Calculated properties

r²SCAN gives EuBiW2O9 [Pnma] a magnetization M of 0.46 μB/atom.